DFT results

As1 Ba1 Ca1 (I4/mmm, no. 139)
functional: r²SCAN+rVV10
states at the Fermi level per eV per atom of its element (Ba 5d): 0.37
states at the Fermi level per eV per atom of its element (Ca 3d): 0.081
states at the Fermi level per eV per atom of its element (As 4s): 0.004
states at the Fermi level per eV per atom of its element (As 4p): 0.046

La2 P3 Pt6 (I41/amd, no. 141)
functional: r2SCAN meta-GGA
states at the Fermi level per eV per atom of its element (La 5d): 0.39
states at the Fermi level per eV per atom of its element (La 4f): 0.050
states at the Fermi level per eV per atom of its element (Pt 5d): 0.45
states at the Fermi level per eV per atom of its element (P 3p): 0.30